When La2ScIn9 (P-3m1) (+2% biaxial strain in the (0001) plane) is calculated with PBEsol (remark: doubtful), the elastic strain energy is 6.549 meV/atom.
When GeSi₃O₈ (#12) (+1% (001) biaxial strain) is calculated with rigid-ion Morse (force field), the elastic strain energy is 3.128 meV/atom and the average in-plane stress (σ_xx + σ_yy)/2 (tensile > 0) is 5.770 GPa.
We ran EAM (force field) on Fe3Co3Pd2Ni4 (Cm) (+3.6% uniaxial strain along [100], other dimensions held) and found that its elastic strain energy is 10.73 meV/atom and its uniaxial stress (tension positive) is 7.626 GPa.
When InAlN₂ (#166) (+1% (0001) biaxial strain) is calculated with CHGNet 0.3.0+D3(BJ) (machine-learned potential), the elastic strain energy is 2.071 meV/atom and the average in-plane stress (σ_xx + σ_yy)/2 (tensile > 0) is 3.210 GPa.